First-principles data

## intermetallic PtAgCu₂ (space group P4/mmm, no. 123), substitutional Li on the Ag site, 1 in 8
HSE results
density of states within about 0.4 eV of the Fermi energy: 0.254 states/eV per atom

## intermetallic V₄CuAgGa₂ (space group Pm, no. 6)
HSE results
mean atomic volume: 14 Å3/atom

## Co₃NiP₄ (cobalt nickel phosphide) (space group Pm, no. 6), neutral P vacancy (next to 4 Co and 2 Ni), 32-atom cell, from the pure elements
GGA-PBEsol results
defect formation energy: 0.9 eV

## Ca2PtP (space group Amm2), (010) surface, 6.4 Å film
SevenNet-l3i5 (machine-learned potential) results
E_surf: 0.8 J m-2

## LaIr4Zn8 (space group C2/m), In substituting for Zn (next to 4 Ir and 6 Zn), 1 in 16
MS0 results
remark: doubtful: it includes the strain energy of another functional's geometry
substitution energy E_sub: 0.4 eV

## intermetallic Co₂Pt₅Ni₃ (space group C2/m, no. 12)
GGA-PBEsol results
a: 8.145 Å
b-axis length: 3.781 Å
lattice parameter c: 8.371 Å
ρ: 16.36 g cm⁻³
average nearest-neighbor distance: 2.604 Å
angle β between the conventional lattice vectors a and c: 92.21 °

## PbSnSe₂ (lead tin selenide) (space group P4/nmm, no. 129), (1 0 1) slab, 8.0 Å film
r²SCAN results
E_vac − E_VBM: 4.5 eV

## intermetallic ZrIn₂Ga (space group I4/mmm, no. 139)
GGA-PBEsol results
elastic stiffness c13: 46.70 GPa
elastic stiffness c33: 172.3 GPa
elastic stiffness c44: 65.95 GPa
VRH Poisson's ratio: 0.228
longitudinal wave velocity of the polycrystalline aggregate: 4.730 km/s
transverse elastic wave velocity in the polycrystal: 2.807 km/s